Calculated properties

HfTa$_{3}$ (space group Cmmm, No. 65)
functional: WC
theoretical bandgap energy: 0.00 eV

Ba$_{2}$TiSbS$_{6}$ (space group P$\bar{3}$m1, No. 164)
functional: PBEsol
formation energy: -1.50 eV per atom